## LiO2Sc [R-3m, no. 166]
r2SCAN meta-GGA results
V/N: 12.5 Å^3/atom

## Co3Fe2MnNi2 [P-4m2, no. 115]
PET-OMat-S (machine-learned potential) results
remark: not the ground state
elastic tensor component C44: 98.81 GPa
ν_VRH: 0.332
polycrystalline longitudinal sound velocity: 4.989 km/s
polycrystalline shear wave velocity: 2.504 km/s
Θ_D (elastic): 372.6 K